Computed values

Calculations on the silylation channel of the gas-phase VOCl3 + SiH2Cl2 reaction leading to VO(SiHCl2)Cl2 + HCl with ωB97M-V//ωB97X-D3(BJ) (remark: not checked against measurements) yield an activation enthalpy at 298 K (from separated reactants, singlet path) of 155.6 kJ/mol.
Calculations on the vapor-phase ligand metathesis of GeCl4 with BBr3 giving GeBrCl3 and BBr2Cl with CCSD(T)//ωB97X-D3(BJ) (remark: not checked against measurements; its basis overbinds saddles with such heavy atoms, so the barrier is probably too low) yield an activation enthalpy at 298 K (from separated reactants, singlet path) of 108.0 kJ/mol.